Computed values

At the v2-sregTM level, SnGaMn(001) [I4/mmm] (6.1-Å-thick slab) shows a magnetic moment of 1.08 μB per atom.
At the r²SCAN level, Ni4Pt5MnPd4 [Amm2] shows a magnetic moment of 0.69 μB per atom.